{"compound": "LuSbO₃", "space_group": "No. 160", "method": "r²SCAN", "bulk modulus [GPa]": 78}